DFT-HSE06 run on beta-Ge3N4 [P63/m], (0001) surface, 7.7 Å film finished: mean NN distance = 1.783 Å, slab thickness between the outermost nuclei = 6.802 Å, minimum nearest-neighbour distance = 1.706 Å
DFT-r2SCAN run on IrPt(100) [P4/nmm], d_slab = 6.8 Å finished: surface energy γ = 2.57 J/m2
HISS+SOC run on Ge2Sb4SeTe7 [Pm], Bi substituting for Sb (site 3 of 4), 1 in 8 finished: calculated energy gap between occupied and unoccupied states = 0.000 eV
DFT-PBEsol run on Ti2Au3 [P4/nmm] finished: lattice parameter a = 3.369 Å, c-axis length = 14.49 Å, ρ = 13.87 g/cm³, mean NN distance = 2.752 Å, minimum nearest-neighbour distance = 2.734 Å
DFT-PBEsol run on ordered In0.2Ga0.6Al0.2N [Imm2], neutral Va_Al defect, supercell size: 50 atoms, reference: pure elements finished: energy of formation = 9.28 eV
DFT-r2SCAN run on Ti3Ru2 [P4/mmm], neutral Va_Ti defect (site 4 of 4), 40-atom supercell finished: electronic density of states near the Fermi level (within about 0.4 eV) = 0.506 states/eV per atom
DFT-PBEsol run on Au2Ag [Cmcm], neutral Ag interstitial, 36-atom cell (remark: doubtful) finished: electronic density of states near the Fermi level (within about 0.4 eV) = 0.263 states/eV per atom
DFT-PBEsol run on Zr5Si3 [P-31m], Sb substituting for Si, 1 in 18 finished: electronic density of states near the Fermi level (within about 0.4 eV) = 0.532 states/eV per atom